{"formula": "ScMnCo", "sg": "Imma", "case": "(001) surface", "xc": "r²SCAN", "work function [eV]": 3.42}
{"formula": "ThCoGa", "sg": "C2/m", "case": "(100) surface, no spin", "xc": "r²SCAN", "work function [eV]": 3.52}